Simulation summary

Q: What does LDA give for a neutral nitrogen-site vacancy (site 5 of 8) in monoclinic Sn$_{2}$HfGeSi$_{2}$N$_{8}$ [Pm] (28-atom supercell, referenced to the pure elements)?
A: The E$_{f}$ is 2.1 eV.

Q: What does PET-OMat-S (machine-learned potential) give for a neutral Ba vacancy in Ba2BiSb2 [C2/m] (25-atom cell, from the pure elements)?
A: The E$_{f}$ is 2.9 eV.

Q: What does AM05 give for neutral interstitial boron in antifluorite Mg$_{2}$Ge (24-atom cell, Mg-rich growth conditions) (remark: doubtful: it includes the strain energy of another functional's geometry)?
A: The E$_{f}$ is 3.1 eV.

Task: estimate the LDA result for neutral interstitial fluorine in orthorhombic SiC [Cmmm] (28-atom cell, C-rich growth conditions) (remark: doubtful: it includes the strain energy of another functional's geometry).
Answer: E$_{f}$ -2.3 eV

Q: What does r2SCAN give for a neutral niobium-site vacancy (site 7 of 8) in trigonal Nb$_{4}$CP$_{3}$ [P3m1] (48-atom supercell, referenced to the pure elements)?
A: The E$_{f}$ is 1.5 eV.

Q: What does BLYP give for a neutral tantalum-site vacancy (3-fold site) in rhombohedral Ta$_{2}$Nb$_{2}$C$_{3}$ [R3m] (28-atom supercell, referenced to the pure elements) (remark: doubtful: it includes the strain energy of another functional's geometry)?
A: The E$_{f}$ is 3.3 eV.

Task: estimate the vdW-DF-C09 result for a neutral oxygen-site vacancy (site 3 of 4) in orthorhombic Sn$_{3}$GeO$_{8}$ [Pmmm] (24-atom supercell, referenced to the pure elements).
Answer: E$_{f}$ 4.0 eV

Task: estimate the PBE result for a neutral germanium-site vacancy in trigonal MgGeNSb [P3m1] (36-atom supercell, referenced to the pure elements) (remark: doubtful: it includes the strain energy of another functional's geometry).
Answer: E$_{f}$ 1.0 eV

Task: estimate the PET-OMat-S (machine-learned potential) result for neutral interstitial nitrogen in orthorhombic ZrSi$_{2}$ [Fddd] (36-atom cell, Si-rich growth conditions).
Answer: E$_{f}$ 0.3 eV

Task: estimate the PBE result for a neutral Sb-on-Ga antisite in GaAl2As2Sb [P3m1] (24-atom cell, from the pure elements) (remark: doubtful: it includes the strain energy of another functional's geometry).
Answer: E$_{f}$ 2.1 eV

Task: estimate the r2SCAN result for a neutral zinc-site vacancy in tetragonal CdZnTe$_{2}$ [P$\bar{4}$m2] (32-atom supercell, referenced to the pure elements) (remark: doubtful).
Answer: E$_{f}$ 2.5 eV

Q: What does PW91 give for neutral interstitial germanium in trigonal Sn$_{2}$GeSi [P3m1] (32-atom supercell, referenced to the pure elements) (remark: doubtful: it includes the strain energy of another functional's geometry)?
A: The E$_{f}$ is 2.0 eV.

Task: estimate the PBE result for a neutral arsenic-site vacancy (site 2 of 6) in trigonal GaAlAs$_{2}$ [P3m1] (36-atom supercell, referenced to the pure elements) (remark: doubtful).
Answer: E$_{f}$ 3.9 eV

Task: estimate the LDA result for neutral tellurium on the tungsten site (next to 6 S) in trigonal W$_{2}$S$_{3}$Te [P3m1] (24-atom supercell, referenced to the pure elements) (remark: doubtful: it includes the strain energy of another functional's geometry).
Answer: E$_{f}$ 5.1 eV

Q: What does PBEsol give for a neutral Si vacancy (site 7 of 9) in GeSi3 [P3m1] (48-atom cell, Si-rich) (remark: doubtful)?
A: The E$_{f}$ is 3.0 eV.

Q: What does r2SCAN give for a neutral carbon-site vacancy (next to 1 Nb, 1 Ta and 4 Ti) in tetragonal TiTaNbC$_{3}$ [I4mm] (30-atom supercell, referenced to the pure elements)?
A: The E$_{f}$ is 0.9 eV.

Task: estimate the PBE result for a neutral tantalum-site vacancy (site 2 of 2) in hexagonal TaC [P6$_{3}$mc] (32-atom cell, Ta-rich growth conditions).
Answer: E$_{f}$ 3.9 eV

Task: estimate the LDA result for neutral interstitial lanthanum in cubic LaB$_{6}$ [Pm$\bar{3}$m] (28-atom cell, La-rich growth conditions) (remark: doubtful: it includes the strain energy of another functional's geometry).
Answer: E$_{f}$ 9.5 eV

Task: estimate the vdW-DF-cx result for a neutral Hf vacancy in zinc-blende HfC [F-43m] (32-atom cell, Hf-rich) (remark: doubtful: it includes the strain energy of another functional's geometry).
Answer: E$_{f}$ 8.4 eV

Task: estimate the SevenNet-0+D3(BJ) (machine-learned potential) result for a neutral sulfur-site vacancy in paraelectric SbSI [Pnma] (24-atom supercell, referenced to the pure elements).
Answer: E$_{f}$ 1.5 eV

Q: What does PBEsol give for a neutral Ni vacancy in half-Heusler ScNiSb [F-43m] (24-atom cell, from the pure elements)?
A: The E$_{f}$ is 1.2 eV.

Q: What does PET-OMat-S (machine-learned potential) give for a neutral Cr-on-Mn antisite in MnCr2S4 [Fd-3m] (28-atom cell, from the pure elements)?
A: The E$_{f}$ is 0.5 eV.

Q: What does LDA give for a neutral Mg interstitial (Mg_i) in rhombohedral GeMgO6Ti2 [R3] (40-atom supercell, elemental reference states) (remark: doubtful: it includes the strain energy of another functional's geometry)?
A: The E$_{f}$ is 0.4 eV.

Q: What does r2SCAN give for a neutral hydrogen-site vacancy (site 2 of 2) in monoclinic RbNaH$_{2}$O$_{2}$ [Pm] (48-atom supercell, referenced to the pure elements) (remark: doubtful: it includes the strain energy of another functional's geometry)?
A: The E$_{f}$ is 2.7 eV.